DFT results

r2SCAN+rVV10 gives CuMn4SbTe3 (No. 8) a ΔH_f of -0.31 eV/atom. r²SCAN predicts that MnSi2B12 (Pnma) has a ΔH_f of -0.09 eV/atom. OFR2 gives Mn3Si (trimanganese silicide) (No. 223) a ΔH_f of -0.25 eV/atom. Measurements on Mn3Si (Fm-3m) find a formation enthalpy of -103 kJ/mol (298 K). r2SCAN+U gives NiIn3O6 (No. 54) a ΔH_f of -1.63 eV/atom. r²SCAN predicts that InNb6Te3Se5 (No. 174) has a bulk elastic modulus of 79 GPa. r2SCAN+U gives MnAlZrO5 (Cc) a theoretical energy band gap of 0.00 eV. r²SCAN gives Li5Fe4Co2As6 (Pmm2) a maximum atomic magnetic moment μ_max of 3.01 μB and a μ_0M of 0.00 T. r2SCAN+rVV10 gives Cr2Se2IBr (P3m1) a ρ of 5.31 g/cm3, an energy above the lowest-energy combination of other phases of 36 meV/atom and a cohesive energy E_c of 3.45 eV/atom. r²SCAN gives Mn5Al2Si3 (Cmmm) a maximum atomic magnetic moment μ_max of 2.91 μB, a μ_0M of 0.00 T, a magnitude of the spin polarisation P at the Fermi energy of 0.00 % and an E(lowest non-FM order) − E(FM) of -38 meV per magnetic atom. r2SCAN+U gives CaZn3Fe8O16 (I-42d) a ΔH_f of -1.80 eV/atom. r2SCAN+U predicts that Ni2CoMoO6 (No. 13) has a ρ of 5.62 g/cm3 and an energy above the lowest-energy combination of other phases of 99 meV/atom. r²SCAN gives the (100) surface of BaCaNi3Ge2 (Pmma) (no spin) a work function of 3.49 eV.